At the rev-vdW-DF2 level, Al(N(CH3)2)I2 adsorbed on Al/Cu-terminated θ-CuAl2(101) (remark: this method missed its lab check) shows an E<sub>ad</sub> (negative = bound) of -2.31 eV and an E<sub>f</sub> [Al(s)/CH<sub>4</sub>(g)/NH<sub>3</sub>(g)/HI(g)/H<sub>2</sub>(g) references] of -2.63 eV.

According to transition-state theory with Eckart tunneling on ωB97M-V//ωB97X-D3(BJ), the gas-phase abstraction SiH(N(CH3)2)3 + O → SiH(N(CH2)(CH3))(N(CH3)2)2 + OH (remark: overstated, as the saddle lies below the reactants) has a log10 of the ratio of reaction rate to collision rate at 100 °C in the high-pressure limit of -1.9, a log10 of the ratio of reaction rate to collision rate at 200 °C in the high-pressure limit of -2.0, a log10 of the ratio of reaction rate to collision rate at 300 °C in the high-pressure limit of -2.1 and a log10 of the ratio of reaction rate to collision rate at 400 °C in the high-pressure limit of -2.2.